DFT results

When pinchite (Hg5O4Cl2) is calculated with DFT-r2SCAN, the electron mass (along c) is 0.25 m_e, the electron mass (along a) is 0.25 m_e and the electron mass (along b) is 0.36 m_e.
When CsCrP2Se5S2 (space group C2) is calculated with r2SCAN+rVV10, the electron mass (along b) is 3.0 m_e, the electron mass (at 7° from [10−1]) is 3.9 m_e and the electron mass (at 8° from [101]) is 7.4 m_e.
When triclinic Y4Cu7O16 (space group P-1, #2) is calculated with DFT-r2SCAN, the electron mass (at 17° from a) is 5.8 m_e, the electron mass (at 11° from [111]) is 9.1 m_e and the electron mass (at 12° from [01−1]) is 30 m_e.
When Sr2CaCl6 (space group P42/mnm) is calculated with r2SCAN+rVV10, the electron mass (in the ab plane) is 0.54 m_e and the electron mass (along c) is 0.41 m_e.
When triclinic BaBiCoO4 (space group P-1, #2) is calculated with r2SCAN+U, the electron mass (at 5° from b) is 16 m_e.
When monoclinic KCl2 (space group C2/m, #12) is calculated with r2SCAN+rVV10, the electron mass (at 9° from [10−1]) is 0.81 m_e and the electron mass (along b) is 11 m_e.
When Sr5B4TeO14 (space group P4/mnc) is calculated with DFT-r2SCAN, the electron mass (in the ab plane) is 1.0 m_e and the electron mass (along c) is 0.88 m_e.
When Na3Sr2US6 (space group C2/m) is calculated with r2SCAN+rVV10, the electron mass (along b) is 5.3 m_e and the electron mass (along a) is 9.6 m_e.
When trigonal LiCeCuP2 (space group P3m1, #156) is calculated with DFT-r2SCAN, the electron mass (in the ab plane) is 23 m_e and the electron mass (along c) is 8.9 m_e.
We ran r2SCAN+rVV10 on triclinic C17H11N3 (space group P-1, #2) and found that its electron mass (at 15° from the normal to the bc plane) is 4.5 m_e, its electron mass (at 7° from [011]) is 5.0 m_e and its electron mass (at 18° from [01−1]) is 7.2 m_e.
When trigonal RbTlThBr6 (space group P-31c, #163) is calculated with r2SCAN+rVV10, the electron mass (in the ab plane) is 25 m_e and the electron mass (along c) is 9.5 m_e.
We ran r2SCAN+rVV10 on monoclinic Rb3Nd2PmS6 (space group C2/m, #12) and found that its electron mass (along a) is 0.50 m_e, its electron mass (along b) is 0.50 m_e and its electron mass (normal to the ab plane) is 0.70 m_e.
When tetragonal Rb3TiCl4F2 (space group I4/mmm, #139) is calculated with r2SCAN+U+rVV10, the electron mass (in the ab plane) is 19 m_e and the electron mass (along c) is 13 m_e.
We ran DFT-r2SCAN on rhombohedral PaMo6S8 (space group R-3, #148) and found that its electron mass (in the ab plane) is 4.0 m_e and its electron mass (along c) is 5.0 m_e.
We ran r2SCAN+rVV10 on Sr6Bi2SbP (space group P21/c) and found that its electron mass (at 14° from the normal to the bc plane) is 0.18 m_e and its electron mass (across that direction) is 0.16 m_e.
When CaGe3S4 (space group Pm) is calculated with r2SCAN+rVV10, the electron mass (along b) is 0.21 m_e, the electron mass (at 7° from a) is 0.24 m_e and the electron mass (at 7° from the normal to the ab plane) is 3.8 m_e.
When orthorhombic KLiCu2Cl4 (space group I222, #23) is calculated with r2SCAN+rVV10, the electron mass (along a) is 0.54 m_e, the electron mass (along b) is 0.59 m_e and the electron mass (along c) is 0.93 m_e.
When CsBiSnCl6 (space group P312) is calculated with r2SCAN+rVV10, the electron mass (in the ab plane) is 0.77 m_e and the electron mass (along c) is 1.9 m_e.
When monoclinic La7Y5Nb4O28 (space group Pm, #6) is calculated with DFT-r2SCAN, the electron mass (along b) is 0.99 m_e, the electron mass (at 4° from the normal to the bc plane) is 1.9 m_e and the electron mass (at 4° from c) is 8.1 m_e.
When Mn5W(PO4)6 (space group P1) is calculated with r2SCAN+U, the electron mass (along [011]) is 1.1 m_e, the electron mass (at 6° from [110]) is 4.9 m_e and the electron mass (at 6° from [101]) is 13 m_e.
We ran r2SCAN+rVV10 on orthorhombic RbBBr3 (space group Pnnm, #58) and found that its electron mass (along c) is 0.40 m_e, its electron mass (along b) is 0.60 m_e and its electron mass (along a) is 0.81 m_e.
When V2O2IBr (space group Pmm2) is calculated with r2SCAN+U+rVV10, the electron mass (along b) is 1.7 m_e and the electron mass (along a) is 3.1 m_e.
When tetragonal Li2TaNbOs2Si2 (space group P-4m2, #115) is calculated with DFT-r2SCAN, the electron mass (in the ab plane) is 0.34 m_e and the electron mass (along c) is 0.32 m_e.
We ran r2SCAN+rVV10 on triclinic C15H17Cl2NO2 (space group P-1, #2) and found that its electron mass (at 10° from [110]) is 13 m_e.
When hexagonal NdHoH2Cl4 (space group P-6m2, #187) is calculated with r2SCAN+rVV10, the electron mass (in the ab plane) is 2.4 m_e and the electron mass (along c) is 49 m_e.
We ran r2SCAN+rVV10 on orthorhombic chromium antimony triselenide (space group Pnma, #62) and found that its electron mass (along a) is 0.85 m_e, its electron mass (along b) is 1.4 m_e and its electron mass (along c) is 1.7 m_e.
We ran DFT-r2SCAN on orthorhombic TlCu2O2 (space group Imma, #74) and found that its electron mass (along b) is 1.5 m_e, its electron mass (along a) is 1.6 m_e and its electron mass (along c) is 4.2 m_e.
We ran r2SCAN+U on hexagonal Co3TeO8 (space group P6_3mc, #186) and found that its electron mass (in the ab plane) is 10 m_e and its electron mass (along c) is 15 m_e.
We ran r2SCAN+U on triclinic Ag2ZnNiF6 (space group P-1, #2) and found that its electron mass (at 7° from [101]) is 0.43 m_e, its electron mass (at 7° from [011]) is 0.46 m_e and its electron mass (along [110]) is 0.47 m_e.
We ran DFT-r2SCAN on orthorhombic Al2GeO5 (space group Cmcm, #63) and found that its electron mass (along a) is 0.43 m_e, its electron mass (along c) is 0.45 m_e and its electron mass (along b) is 0.55 m_e.
When triclinic Sc4Hf3O12 (space group P1, #1) is calculated with DFT-r2SCAN, the electron mass (at 18° from a) is 2.7 m_e, the electron mass (at 17° from the normal to the ac plane) is 4.4 m_e and the electron mass (at 5° from c) is 16 m_e.
When triclinic C15H12ClFN2O5 (space group P-1, #2) is calculated with r2SCAN+rVV10, the electron mass (at 11° from b) is 12 m_e and the electron mass (at 17° from the normal to the bc plane) is 33 m_e.